DFT results

[GGA-PBEsol] Ti2V3Mo3 (No. 25): density of states within about 0.2 eV of the Fermi level = 1.225 states/eV per atom
[MACE-MPA-0 (machine-learned potential)] SrLaScO4 (No. 107): formation energy = -3.41 eV/atom